Simulation summary

Calculations on Ga2SeS [P3m1] (P3m1 order with 0% unlike pairs) with PBE+D3(BJ) yield an atomic volume of 23 A^3/atom.
Calculations on MnCuZnAl [P4mm] (at 8 GPa) with PBE yield an atomic volume of 12 A^3/atom.